First-principles data

At the r2SCAN meta-GGA level, RhMn₅As₃ [Amm2, no. 38] shows a shear modulus of 40 GPa and an elastic modulus of 104 GPa.
At the r2SCAN meta-GGA level, ZrHfCN [R3m, no. 160] shows a shear modulus of 189 GPa and an elastic modulus of 455 GPa.
At the r²SCAN+rVV10 level, cotunnite-type strontium hydride shows a shear modulus of 27 GPa and an elastic modulus of 67 GPa.
According to r2SCAN meta-GGA, CuCo₆Y₁₂ [Im3̄, no. 204] has a shear modulus of 25 GPa and an elastic modulus of 64 GPa.
At the r2SCAN meta-GGA level, NiDy₃Si₂ [Pnma, no. 62] shows a shear modulus of 51 GPa and an elastic modulus of 127 GPa.
According to r2SCAN meta-GGA, Mg3MnNi2 [Fd-3m] has a shear modulus of 50 GPa and an elastic modulus of 122 GPa.
According to r2SCAN meta-GGA, wurtzite-derived MoZn₃N₄ has a shear modulus of 64 GPa and an elastic modulus of 170 GPa.
At the r2SCAN meta-GGA level, Cu₂ScSi₂ [I4/mmm, no. 139] shows a shear modulus of 75 GPa and an elastic modulus of 189 GPa.
At the r2SCAN meta-GGA level, PtFe₄ [R3̄m, no. 166] shows a shear modulus of 80 GPa and an elastic modulus of 210 GPa.
According to r2SCAN meta-GGA, cubic cesium lead bromide has a shear modulus of 9 GPa and an elastic modulus of 24 GPa. In the lab, CsPbBr3 (Pnma) shows a Young's modulus of 15.8 GPa.
At the r²SCAN+U level, Ni5(SeO3)4Br2 [P-1] shows a shear modulus of 30 GPa and an elastic modulus of 78 GPa.
At the r2SCAN meta-GGA level, Al₂MoTi₃ [P3̄m1, no. 164] shows a shear modulus of 76 GPa and an elastic modulus of 193 GPa.
According to r²SCAN+U+rVV10, Sn₄Cu₃CaO₁₂ [Im3̄, no. 204] has a shear modulus of 98 GPa and an elastic modulus of 253 GPa.
According to r2SCAN meta-GGA, B2 ZnZr has a shear modulus of 53 GPa and an elastic modulus of 137 GPa.
According to r2SCAN meta-GGA, Sc₄SiS₃ [I4/mmm, no. 139] has a shear modulus of 67 GPa and an elastic modulus of 163 GPa.
According to r2SCAN meta-GGA, monoclinic zirconia [P2₁/c, no. 14] has a shear modulus of 92 GPa and an elastic modulus of 236 GPa. When ZrO2 (P21/c) is measured, the shear modulus is 97 GPa (monoclinic, polycrystal, extrapolated to zero porosity) and the Young's modulus is 244.2 GPa (monoclinic, polycrystal, 298 K).
According to r²SCAN+rVV10, cubic perovskite cesium calcium chloride has a shear modulus of 17 GPa and an elastic modulus of 43 GPa.
According to r2SCAN meta-GGA, Np2O2S [P-3m1] has a shear modulus of 50 GPa and an elastic modulus of 130 GPa.
According to r2SCAN meta-GGA, gallium phosphate (GaPO₄) [C222₁, no. 20] has a shear modulus of 25 GPa and an elastic modulus of 53 GPa.
According to r²SCAN+U, LiMnO2 [Pmmn] has a shear modulus of 76 GPa and an elastic modulus of 187 GPa.
According to r²SCAN+U, Ti₃Ni₃Li₄Sb₂O₁₆ [Cm, no. 8] has a shear modulus of 72 GPa and an elastic modulus of 185 GPa.
At the r2SCAN meta-GGA level, Mg₂SeS [P4̄m2, no. 115] shows a shear modulus of 19 GPa and an elastic modulus of 52 GPa.
At the r2SCAN meta-GGA level, Cr [Pm-3n] shows a shear modulus of 124 GPa and an elastic modulus of 323 GPa. In experiments on Cr (Im-3m), the Young's modulus is 279 GPa (300 K, bulk). In experiments on Cr (bcc, Im-3m), the shear modulus is 117 GPa.
According to r2SCAN meta-GGA, Hf3Te4 [P63/m] has a shear modulus of 31 GPa and an elastic modulus of 79 GPa.
According to r2SCAN meta-GGA, Ti₉C₂N₄ [P3̄c1, no. 165] has a shear modulus of 121 GPa and an elastic modulus of 310 GPa.
According to r2SCAN meta-GGA, Bi2CdO5 [Pbca] has a shear modulus of 38 GPa and an elastic modulus of 100 GPa.
At the r2SCAN meta-GGA level, Ni2Ge [Pnma] shows a shear modulus of 48 GPa and an elastic modulus of 133 GPa.
At the r2SCAN meta-GGA level, Th₅PSe₄ [I4/mmm, no. 139] shows a shear modulus of 35 GPa and an elastic modulus of 94 GPa.
According to r2SCAN meta-GGA, CaTiAs2 [R-3m] has a shear modulus of 48 GPa and an elastic modulus of 119 GPa.
According to r2SCAN meta-GGA, TiHfN [Cmmm, no. 65] has a shear modulus of 114 GPa and an elastic modulus of 290 GPa.
At the r²SCAN+U level, NiVO4 [C2/m] shows a shear modulus of 59 GPa and an elastic modulus of 148 GPa.
According to r²SCAN+rVV10, CuAlTeS [I212121] has a shear modulus of 30 GPa and an elastic modulus of 80 GPa.